First-principles data

Task: estimate the r2SCAN+rVV10 result for glassy SiN:H (79 at.% Si, 14 at.% N and 7 at.% H, density 2.344 g/cm³) (remark: a learned potential made the glass).
Answer: Young's modulus 117 GPa, mean bond length 2.220 Å, formation energy -0.00120 eV/atom and pressure -0.54 GPa

Q: What does r2SCAN with HSE06's shift give for amorphous Ge47Se38Te15 (remark: a learned potential made the glass)?
A: The refractive index at 1550 nm is 3.757.

Q: What does a learned potential give for glassy GeAsTeSe (atomic ratio Ge:As:Te:Se = 18:42:32.8:7.2)?
A: The density is 4.975 g/cm³, the number density is 32.54 atoms/nm³ and the mean coordination is 2.834.

Q: What does r2SCAN with HSE06's shift give for glassy Al–Zr–Hf–O (24.3 at.% Al, 10.1 at.% Zr, 3 at.% Hf and 62.6 at.% O) (remark: a learned potential made the glass)?
A: The theoretical Tauc gap is 5.51 eV and the refractive index at 633 nm is 1.877.

Q: What does r2SCAN+rVV10 give for glassy La–Y–Si–Hf–O (15.4 at.% La, 10.5 at.% Y, 6.4 at.% Si, 5.3 at.% Hf and 62.3 at.% O) (remark: a learned potential made the glass)?
A: The density is 5.957 g/cm³, the Young's modulus is 99.0 GPa, the mean coordination of the cations is 6.20, the mean bond length is 2.293 Å and the formation energy is -3.68 eV/atom.

Task: estimate the r2SCAN+rVV10 result for glassy GeAsSeS (atomic ratio Ge:As:Se:S = 36:21:25:18) (remark: a learned potential made the glass).
Answer: density 4.318 g/cm³, Young's modulus 30.6 GPa, mean coordination 2.90, mean bond length 2.403 Å and formation energy -0.101 eV/atom

Task: estimate the r2SCAN with HSE06's shift result for amorphous In42Sn40Ge18 oxide (remark: a learned potential made the glass).
Answer: theoretical Tauc gap 2.32 eV and refractive index at 633 nm 2.075

Q: What does r2SCAN with HSE06's shift give for glassy Hf–Y–Mg–O–N (24.8 at.% Hf, 8 at.% Y, 7.2 at.% Mg, 42 at.% O and 18 at.% N) (remark: a learned potential made the glass)?
A: The theoretical Tauc gap is 3.81 eV and the refractive index at 633 nm is 2.225.

Task: estimate the r²SCAN result for amorphous B69Ca31 oxide (remark: a learned potential made the glass).
Answer: static dielectric constant 7.44

Q: What does r2SCAN+rVV10 give for glassy Si–Y–O–N (23.5 at.% Si, 15.1 at.% Y, 44.8 at.% O and 16.6 at.% N) (remark: a learned potential made the glass)?
A: The density is 3.769 g/cm³, the Young's modulus is 111 GPa, the mean coordination of the cations is 4.97, the mean bond length is 2.012 Å and the formation energy is -2.78 eV/atom.

Task: estimate the r²SCAN result for amorphous Zr67W28Si5 (remark: a learned potential made the glass).
Answer: density 9.119 g/cm³, mean coordination 12.4, mean bond length 3.094 Å and formation energy 0.112 eV/atom

Task: estimate the r²SCAN result for melt-quenched amorphous CoZrB (atomic ratio Co:Zr:B = 65:20:15) (remark: a learned potential made the glass).
Answer: density 7.919 g/cm³, mean coordination 12.0, mean bond length 2.569 Å and formation energy -0.110 eV/atom

Q: What does r2SCAN+rVV10 give for glassy Zr–La–O–N (23.4 at.% Zr, 16.9 at.% La, 34.6 at.% O and 25.1 at.% N) (remark: a learned potential made the glass)?
A: The density is 5.865 g/cm³, the Young's modulus is 99.5 GPa, the mean coordination of the cations is 5.91, the mean bond length is 2.310 Å and the formation energy is -2.79 eV/atom.

Task: estimate the r2SCAN+rVV10 result for glassy Zr–Y–O (26.7 at.% Zr, 8 at.% Y and 65.3 at.% O) (remark: a learned potential made the glass).
Answer: density 5.353 g/cm³, Young's modulus 130 GPa, mean coordination of the cations 6.48, mean bond length 2.171 Å and formation energy -3.71 eV/atom

Q: What does r2SCAN with HSE06's shift give for glassy Al–Ti–Hf–O (22.6 at.% Al, 8.5 at.% Ti, 5.9 at.% Hf and 62.9 at.% O) (remark: a learned potential made the glass)?
A: The theoretical Tauc gap is 4.37 eV and the refractive index at 633 nm is 1.942.

Q: What does r2SCAN with HSE06's shift give for amorphous Ge23S77 (remark: a learned potential made the glass)?
A: The refractive index at 1550 nm is 2.051.